DFT results

Crystal	System	Method	Remark	Result
an isolated pair of neutral B and V atoms	lowest electronic state found, relative to the separate atoms	scalar-relativistic ωB97M-V	not checked against measurements	two-body interaction energy at 0.8 Å separation 53.69 eV; two-body interaction energy at 0.9 Å separation 30.52 eV; two-body interaction energy at 1 Å separation 17.18 eV; two-body interaction energy at 1.1 Å separation 9.524 eV; two-body interaction energy at 1.2 Å separation 5.029 eV; two-body interaction energy at 1.3 Å separation 2.281 eV
an isolated pair of neutral Na and Kr atoms	lowest electronic state found, relative to the separate atoms	scalar-relativistic ωB97M-V	not checked against measurements	two-body interaction energy at 1.8 Å separation 5.014 eV; two-body interaction energy at 2 Å separation 2.501 eV; two-body interaction energy at 2.2 Å separation 1.284 eV; two-body interaction energy at 2.4 Å separation 0.694 eV; two-body interaction energy at 2.6 Å separation 0.403 eV; two-body interaction energy at 2.8 Å separation 0.252 eV
two-atom system of uncharged Zn and Pb in free space	lowest potential curve found, separated-atom asymptote set to zero	scalar-relativistic LDA	not checked against measurements	two-body interaction energy at 0.8 Å separation 525.9 eV; two-body interaction energy at 0.9 Å separation 326.1 eV; two-body interaction energy at 1 Å separation 205.4 eV
two-atom system of uncharged N and Ga in free space	lowest potential curve found, separated-atom asymptote set to zero	scalar-relativistic CCSD(T)	not checked against measurements	two-body interaction energy at 1.5 Å separation 0.009 eV; two-body interaction energy at 1.6 Å separation -1.117 eV
two-atom system of uncharged P and I in free space	lowest potential curve found, separated-atom asymptote set to zero	scalar-relativistic PBE0	not checked against measurements	two-body interaction energy at 0.6 Å separation 873.2 eV; two-body interaction energy at 0.7 Å separation 528.7 eV; two-body interaction energy at 0.8 Å separation 328.4 eV; two-body interaction energy at 0.9 Å separation 213.3 eV; two-body interaction energy at 1 Å separation 143.7 eV; two-body interaction energy at 1.1 Å separation 98.73 eV
two-atom system of uncharged Be and Mg in free space	lowest potential curve found, separated-atom asymptote set to zero	scalar-relativistic CCSD(T)	not checked against measurements	two-body interaction energy at 0.05 Å separation 9945.9 eV; two-body interaction energy at 0.07 Å separation 6379.2 eV; two-body interaction energy at 0.1 Å separation 3827.6 eV; two-body interaction energy at 0.125 Å separation 2698.1 eV; two-body interaction energy at 0.15 Å separation 1986.9 eV; two-body interaction energy at 0.2 Å separation 1186.0 eV
two-atom system of uncharged Cr and Pb in free space	lowest potential curve found, separated-atom asymptote set to zero	scalar-relativistic Hartree-Fock	not checked against measurements	two-body interaction energy at 0.3 Å separation 10876.3 eV; two-body interaction energy at 0.35 Å separation 7222.3 eV; two-body interaction energy at 0.4 Å separation 4928.5 eV; two-body interaction energy at 0.45 Å separation 3487.3 eV; two-body interaction energy at 0.5 Å separation 2538.4 eV; two-body interaction energy at 0.6 Å separation 1395.4 eV
two-atom system of uncharged He and Mg in free space	lowest potential curve found, separated-atom asymptote set to zero	scalar-relativistic Hartree-Fock	not checked against measurements	two-body interaction energy at 3.25 Å separation 0.067 eV
two-atom system of uncharged Ar and Cr in free space	lowest potential curve found, separated-atom asymptote set to zero	scalar-relativistic LDA	not checked against measurements	two-body interaction energy at 1.8 Å separation 2.838 eV; two-body interaction energy at 2 Å separation 1.237 eV; two-body interaction energy at 2.2 Å separation 0.484 eV; two-body interaction energy at 2.4 Å separation 0.169 eV; two-body interaction energy at 2.6 Å separation 0.034 eV; two-body interaction energy at 2.8 Å separation -0.026 eV
free pair of neutral manganese atoms	lowest potential curve found, separated-atom asymptote set to zero	scalar-relativistic ωB97M-V	not checked against measurements	two-body interaction energy at 1.1 Å separation 31.47 eV; two-body interaction energy at 1.2 Å separation 18.06 eV; two-body interaction energy at 1.3 Å separation 10.99 eV; two-body interaction energy at 1.4 Å separation 7.606 eV; two-body interaction energy at 1.5 Å separation 6.289 eV; two-body interaction energy at 1.6 Å separation 5.275 eV
two-atom system of uncharged C and Cu in free space	lowest potential curve found, separated-atom asymptote set to zero	scalar-relativistic ωB97M-V	not checked against measurements	two-body interaction energy at 0.4 Å separation 704.2 eV; two-body interaction energy at 0.45 Å separation 508.4 eV; two-body interaction energy at 0.5 Å separation 363.2 eV; two-body interaction energy at 0.6 Å separation 187.8 eV; two-body interaction energy at 0.7 Å separation 102.1 eV; two-body interaction energy at 0.8 Å separation 58.24 eV
an isolated pair of neutral Be and Hf atoms	lowest electronic state found, relative to the separate atoms	scalar-relativistic MP2	not checked against measurements; lacks spin-orbit coupling, which matters here	two-body interaction energy at 0.7 Å separation 154.3 eV; two-body interaction energy at 0.8 Å separation 94.51 eV; two-body interaction energy at 0.9 Å separation 58.20 eV; two-body interaction energy at 1 Å separation 35.99 eV; two-body interaction energy at 1.1 Å separation 22.52 eV; two-body interaction energy at 1.2 Å separation 14.39 eV
two-atom system of uncharged Rb and Hf in free space	lowest potential curve found, separated-atom asymptote set to zero	scalar-relativistic PBE0	not checked against measurements; lacks spin-orbit coupling, which matters here	two-body interaction energy at 1.1 Å separation 145.6 eV; two-body interaction energy at 1.2 Å separation 96.89 eV; two-body interaction energy at 1.3 Å separation 65.56 eV; two-body interaction energy at 1.4 Å separation 44.83 eV; two-body interaction energy at 1.5 Å separation 31.01 eV; two-body interaction energy at 1.6 Å separation 21.45 eV
two-atom system of uncharged Si and Xe in free space	lowest potential curve found, separated-atom asymptote set to zero	scalar-relativistic LDA	not checked against measurements	two-body interaction energy at 0.25 Å separation 7965.7 eV; two-body interaction energy at 0.3 Å separation 5312.9 eV; two-body interaction energy at 0.35 Å separation 3652.9 eV; two-body interaction energy at 0.4 Å separation 2567.8 eV; two-body interaction energy at 0.45 Å separation 1861.4 eV; two-body interaction energy at 0.5 Å separation 1390.5 eV
two-atom system of uncharged Be and P in free space	lowest potential curve found, separated-atom asymptote set to zero	scalar-relativistic ωB97M-V	not checked against measurements	two-body interaction energy at 0.7 Å separation 71.07 eV; two-body interaction energy at 0.8 Å separation 46.98 eV; two-body interaction energy at 0.9 Å separation 32.23 eV; two-body interaction energy at 1 Å separation 22.23 eV; two-body interaction energy at 1.1 Å separation 14.89 eV; two-body interaction energy at 1.2 Å separation 9.513 eV
two-atom system of uncharged Ca and Tl in free space	lowest potential curve found, separated-atom asymptote set to zero	scalar-relativistic PBE0	not checked against measurements	two-body interaction energy at 0.3 Å separation 9232.5 eV; two-body interaction energy at 0.35 Å separation 6212.2 eV; two-body interaction energy at 0.4 Å separation 4288.5 eV; two-body interaction energy at 0.45 Å separation 3038.3 eV; two-body interaction energy at 0.5 Å separation 2215.7 eV; two-body interaction energy at 0.6 Å separation 1257.0 eV
two-atom system of uncharged He and S in free space	lowest potential curve found, separated-atom asymptote set to zero	scalar-relativistic LDA	not checked against measurements	two-body interaction energy at 2 Å separation 0.323 eV; two-body interaction energy at 2.2 Å separation 0.118 eV; two-body interaction energy at 2.4 Å separation 0.027 eV; two-body interaction energy at 2.6 Å separation -0.010 eV; two-body interaction energy at 2.8 Å separation -0.020 eV
an isolated pair of neutral Kr and Ag atoms	lowest electronic state found, relative to the separate atoms	scalar-relativistic r2SCAN	not checked against measurements	two-body interaction energy at 1.3 Å separation 52.40 eV; two-body interaction energy at 1.4 Å separation 34.74 eV; two-body interaction energy at 1.5 Å separation 23.10 eV; two-body interaction energy at 1.6 Å separation 15.36 eV; two-body interaction energy at 1.8 Å separation 6.782 eV; two-body interaction energy at 2 Å separation 3.004 eV
two-atom system of uncharged Kr and Pb in free space	lowest potential curve found, separated-atom asymptote set to zero	scalar-relativistic PBE0	not checked against measurements; lacks spin-orbit coupling, which matters here	two-body interaction energy at 1.1 Å separation 176.6 eV; two-body interaction energy at 1.2 Å separation 118.4 eV; two-body interaction energy at 1.3 Å separation 80.86 eV; two-body interaction energy at 1.4 Å separation 55.90 eV; two-body interaction energy at 1.5 Å separation 38.92 eV; two-body interaction energy at 1.6 Å separation 27.21 eV
an isolated pair of neutral Cl and K atoms	lowest electronic state found, relative to the separate atoms	scalar-relativistic r2SCAN	not checked against measurements	two-body interaction energy at 1 Å separation 86.59 eV; two-body interaction energy at 1.1 Å separation 57.09 eV; two-body interaction energy at 1.2 Å separation 38.98 eV; two-body interaction energy at 1.3 Å separation 27.72 eV; two-body interaction energy at 1.4 Å separation 19.74 eV; two-body interaction energy at 1.5 Å separation 13.41 eV
an isolated pair of neutral Al and Y atoms	lowest electronic state found, relative to the separate atoms	scalar-relativistic CCSD(T)	not checked against measurements	two-body interaction energy at 0.25 Å separation 5900.0 eV; two-body interaction energy at 0.3 Å separation 3842.0 eV; two-body interaction energy at 0.35 Å separation 2633.2 eV; two-body interaction energy at 0.4 Å separation 1889.1 eV; two-body interaction energy at 0.45 Å separation 1399.7 eV; two-body interaction energy at 0.5 Å separation 1044.6 eV
an isolated pair of neutral As and Sn atoms	lowest electronic state found, relative to the separate atoms	scalar-relativistic PBE0	not checked against measurements	two-body interaction energy at 0.3 Å separation 9935.8 eV; two-body interaction energy at 0.35 Å separation 6705.6 eV; two-body interaction energy at 0.4 Å separation 4744.7 eV; two-body interaction energy at 0.45 Å separation 3348.4 eV; two-body interaction energy at 0.5 Å separation 2397.2 eV; two-body interaction energy at 0.6 Å separation 1335.0 eV
two-atom system of uncharged O and Ru in free space	lowest potential curve found, separated-atom asymptote set to zero	scalar-relativistic Hartree-Fock	not checked against measurements	two-body interaction energy at 0.45 Å separation 960.1 eV; two-body interaction energy at 0.5 Å separation 712.5 eV; two-body interaction energy at 0.6 Å separation 389.3 eV; two-body interaction energy at 0.7 Å separation 210.2 eV; two-body interaction energy at 0.8 Å separation 115.3 eV; two-body interaction energy at 0.9 Å separation 64.44 eV
two-atom system of uncharged N and V in free space	lowest potential curve found, separated-atom asymptote set to zero	scalar-relativistic ωB97M-V	not checked against measurements	two-body interaction energy at 1.4 Å separation -3.899 eV